Calculated properties

When ordered K0.5Rb1.5AgSb (Pm, #6) is calculated with DFT (PBEsol) (remark: doubtful), the static dielectric constant ε_0 is 11.8.